Computed values

r²SCAN run on rhombohedral yttrium boride (Y5B) (No. 166) (remark: the magnetic order is undecided) finished: maximum atomic magnetic moment μ_max = 0.42 Bohr magnetons, saturation magnetization = 0.18 T, absolute value of the spin polarization at EF = 4 %, min(E_non-FM) − EFM = 0.0 meV per magnetic atom
r²SCAN run on orthorhombic nickel palladium selenide (NiPd2Se) (No. 63), (201) surface, without spin polarization finished: E_surf = 0.82 J m⁻²
r2SCAN+U+rVV10 run on orthorhombic cobalt tin niobium oxide (CoSnNbO6) (No. 30) finished: atomic volume = 11.1 Å³/atom
r2SCAN+U+rVV10, by a search for non-collinear orders run on Fe3(OH)9·H2O (R3) finished: net magnetic moment (non-collinear calculation) = 0.00 μB per formula unit